Task: estimate the r²SCAN on HSE06 geometries result for a Ta–N defect pair (Ta_{Hf}–N_{O}) in monoclinic HfO2 (P21/c, No. 14) (charge +1, spin 1/2, on the O site with 3 Hf at a mean 2.08 Å, about C1 symmetry, nucleus: O with 3 Hf at 2.03 to 2.16 Å, 2.8 Å from the atom with the most spin) (remark: this charge is never the stable one).
Answer: quadrupolar coupling constant χ of oxygen-17 0.78 MHz and net unpaired spin inside the atomic Voronoi polyhedron 0.032 electrons

Task: estimate the LAK on r²SCAN geometries result for an In atom (bonded to 6 O; to 5 O without the defect; 3.43 Å from the defect) at an O vacancy holding one H (charge +1; as H on metal; the missing O was bonded to 1 In, 2 Ga and 1 Zn; nearest metals Ga at 1.8 Å, Zn at 2.2 Å, In at 2.4 Å, Ga at 3.1 Å and Zn at 3.5 Å) in amorphous In-Ga-Zn-O (In:Ga:Zn = 2:3:1) (remark: such values missed their lab check, which had only other elements; a learned potential made the glass; includes a lasting rearrangement of the glass).
Answer: ¹¹⁵In NMR quadrupolar coupling parameter C_Q 249 MHz

Q: What does r²SCAN molecular dynamics give for a primary knock-on aluminum atom in AlN (P63mc, No. 186) (wurtzite, coordinated by 4 N, 192-atom supercell at 0 K, recoil direction about 3° from [10-10] and 59° from the direction to a bonded neighbor, impact parameter 0.5 Å with the N atom 3.6 Å ahead)?
A: The peak displacement of the struck atom (11.9 eV recoil) is 1.75 Å, the peak displacement of the struck atom (14.3 eV recoil) is 1.89 Å, the peak displacement of the struck atom (17.2 eV recoil) is 2.03 Å, the peak displacement of the struck atom (20.6 eV recoil) is 2.17 Å, the peak displacement of the struck atom (24.8 eV recoil) is 2.31 Å and the peak displacement of the struck atom (29.7 eV recoil) is 2.48 Å.

Q: What does r²SCAN-D4//rev-vdW-DF2 give for crystalline Ru(GeCl3)2(CO)4 (P21/c molecular crystal with 2 formula units in the primitive unit cell) (remark: the same calculation in rev-vdW-DF2 missed its lab check on differences between like compounds; melting and decomposition are ignored; this method overstates metal-organics' vapor pressures, on average over tenfold; a very soft mode may overstate the entropy and pressure)?
A: The log10(p_vap/Pa) at 25 °C is -0.2, the log10(p_vap/Pa) at 50 °C is 1.2, the log10(p_vap/Pa) at 100 °C is 3.4, the log10(p_vap/Pa) at 150 °C is 5.1 and the sublimation temperature at 1 Torr vapor pressure is 342 K.

Q: What does RPBE//r²SCAN+rVV10 give for the reaction H2O(g) → O(surface) + H2(g) on O-adsorbed Ag(111) (θ = 4.6 O/nm², initially adsorbate-free surface) (0.86 nm^2 surface supercell) (remark: r2SCAN+rVV10 missed its lab check; a rebuilt layer, which a real surface needn't reach)?
A: The cumulative average reaction energy up to this coverage, starting from zero is 2.29 eV.

Q: What does rev-vdW-DF2 give for CH3CCHC(CH2)O on the Ni/Si-terminated NiSi(010) surface (b < a < c setting)?
A: The shortest C–Si bond length between adsorbate and surface is 1.88 Å, the shortest O–Si bond length between adsorbate and surface is 1.71 Å, the shortest C–Ni bond length between adsorbate and surface is 2.12 Å, the largest C-C bond length inside the adsorbate is 1.51 Å and the r(C–O) within the adsorbate is 1.33 Å.

Q: What does r²SCAN+rVV10 give for the reaction H2Se(g) → SeH* + H* (dissociative adsorption; SeH goes to the Ga atom and H to the As atom) at two bonded surface atoms (bare Ga and bare As) on clean GaAs(110) (1.35 nm² cell) (remark: not checked against measurements)?
A: The adsorption energy before reaction, E(adsorbed) − E(separated) is -0.89 eV and the ΔE_rxn from the separated reactants to the product is -1.13 eV.

Q: What does r²SCAN+rVV10//rev-vdW-DF2 give for the reaction Co(iPr-dad)2(g) + 2 SiH3Cl(g) → CoSi2(s) + 2 iPr-dad(g) + 2 H2(g) + 2 HCl(g) (iPr-dad: 1,4-diisopropyl-1,4-diazabutadiene) (remark: this method missed its lab check, putting depositions too far uphill)?
A: The ZPE-uncorrected reaction energy (electronic energies only) is 0.90 eV, the ΔG_rxn (200 °C, each gas at 1 bar) is -1.16 eV, the ΔG_rxn (300 °C, each gas at 1 bar) is -1.56 eV and the ΔG_rxn (400 °C, each gas at 1 bar) is -1.96 eV.

Q: What does DFT-r2SCAN give for a Ga atom (neighbours O at 1.81, 1.88, 2.14 and 2.14 Å; H at 1.65 Å; nearest metal Zn at 2.94 Å; 1.65 Å from the defect) at an O vacancy holding one H (charge +1; as H on metal; the missing O was bonded to 2 In, 1 Ga and 1 Zn; nearest metals Ga at 1.7 Å, In at 2.2 Å, In at 2.5 Å, Zn at 2.5 Å and Ga at 3.2 Å) in amorphous In-Ga-Zn-O (In:Ga:Zn = 2:1:3) (remark: such values missed their lab check; a learned potential made the glass)?
A: The ⁷¹Ga quadrupolar coupling constant C_Q is -27.6 MHz and the asymmetry parameter η of the electric field gradient tensor is 0.64.

Task: estimate the DFT-PBEsol result for charge-compensated Ba-doped tetragonal Hf0.5Zr0.5O2 (P42/nmc) with Ba on 3.12% of cation sites and vacancies on 1.56% of O sites (coherent with the (111) plane of the polar phase at -1% biaxial strain, in its own most stable orientation, one SQS supercell (Zr16Hf15BaO63)) (remark: the same calculation in r2SCAN+rVV10 missed its lab check; the tetragonal cell is distorted, and is tetragonal only on average).
Answer: relative energy with respect to the ferroelectric Pca2_1 film 28.3 meV per formula unit

Q: What does optB88-vdW//rev-vdW-DF2 give for the bond-breaking step CH3CH2OH* → CH3CH2O* + hydrogen adatom on ruthenium (0001) with a preadsorbed CO density of 9.8 nm⁻² (cell cross-section 1.02 nm^2) (remark: not checked against measurements)?
A: The reaction energy E_rxn, non-interacting separate adsorbates is -0.30 eV.

Q: What does binary-encounter-Bethe (BEB) theory on Hartree-Fock orbitals with an ωB97M-V threshold give for gaseous MnCp(CO)(PH3) (name: carbonyl(cyclopentadienyl)(phosphine)manganese) (remark: not checked against measurements; a ground state's spin is unsure)?
A: The k_iz (Maxwellian, T_e = 2 eV) is 1.4e-15 m³/s, the k_iz (Maxwellian, T_e = 3 eV) is 6.8e-15 m³/s, the k_iz (Maxwellian, T_e = 5 eV) is 3.3e-14 m³/s and the k_iz (Maxwellian, T_e = 10 eV) is 1.5e-13 m³/s.